Computed values

Crystal  Symmetry  Case  Method  Remark  Result
HfTaAg  P4/nmm  -  AM05  -  energy of formation -0.08 eV/atom
tetragonal Ni8Al3C  P422  -  BEEF-vdW  -  density of states within about 0.4 eV of the Fermi level 0.724 states/eV per atom
Al3Ga5C2O8  P1  -  r²SCAN+D4  -  mean electron mass 0.34 m_e
MgZnTe2  R3m  -0.75% biaxial strain in the (0001) plane  DFT-PBEsol  -  energy relative to the unstrained cell 1.056 meV/atom; mean in-plane stress, positive in tension -0.598 GPa
trigonal ordered Cd0.5Hg0.25Zn0.25Te  P3m1  +6.75% shear strain between [0001] and [11-20]  DFT-r2SCAN  without LO-TO splitting  top optical phonon 176 cm-1
SrSnP2O8  C2/m  -  WC  -  theoretical smallest direct gap 4.038 eV
monoclinic Sc6Bi2PS3  C2/m  -  PET-OMAD-S (machine-learned potential)  -  energy of formation -1.46 eV/atom
rhombohedral ScInS2  R-3m  -0.5% biaxial strain in the (0001) plane  DFT-r2SCAN  -  energy relative to the unstrained cell 0.479 meV/atom; mean in-plane stress, positive in tension -0.567 GPa
monoclinic Cs2NiPdCoS4  C2/m  -  r²SCAN+rVV10  doubtful  hole mass (harmonic mean over directions) 4.359 m_e
tetragonal Al4GeSb2Te  I-42m  -  r²SCAN+D3(BJ)  -  energy of formation -0.23 eV/atom
tetragonal ordered In0.5Ga0.5Sb0.75As0.25  P4mm  -  r²SCAN+SOC  doubtful: the cell and its end members may not have kept one structure  energy of mixing from InGaSb2 and InGaAs2 in the P4/nmm structure 22.35 meV/atom
cubic Ba4Ag  Pm-3m  -  DFT-HSE06  -  theoretical band gap 0.00 eV
orthorhombic Al3NP2  C222  -  DFT-HSE06  -  energy of formation -0.77 eV/atom
rhombohedral Hf2CSb  R-3m  on the lattice of Ti2CSb  DFT-PBEsol  -  density of states within about 0.2 eV of the Fermi level 0.504 states/eV per atom; mean Fermi velocity 5.443 10⁵ m/s; Drude plasma energy (mean over directions) 5.690 eV; Drude plasma energy (in the basal plane) 6.290 eV; Drude plasma energy (along c) 4.241 eV; resistivity times mean free path, ρλ (mean over directions) 9.985 10⁻¹⁶ Ω m²
orthorhombic K2PtSe2  Immm  +0.75% shear strain between [100] and [010]  DFT-r2SCAN  -  static permittivity 9.0
tetragonal ordered Cd0.25Hg0.5Zn0.25Te  P-4m2  -1% biaxial strain in the (110) plane  PET-OMat-S (machine-learned potential)  -  volume 34.5 Å³/atom